migration of Zn atoms through the bulk ruthenium lattice
functional: PBEsol
remark: the same calculation in r2SCAN missed its lab check
Em of the substitutional Zn–Ru vacancy pair: 2.23 eV